| Compound | Space group | System | Theory | Remark | Activation energy for Ta-vacancy-mediated diffusion at equilibrium under Ta-rich conditions, referenced to the most stable site [eV] | Equilibrium E_a for Ta-vacancy-assisted diffusion from the ground-state site, N-rich [eV] |
|---|---|---|---|---|---|---|
| TaN (tantalum(III) nitride) | P-62m | Fe dissolved, chemical-potential range limited by precipitation of the pure elements or by vacancies forming spontaneously, without other compounds as competing phases | PBEsol on r2SCAN geometries | the same calculation in r2SCAN missed its lab check; may not be converged with the cell's size; this route is in doubt | 6.81 | 4.12 |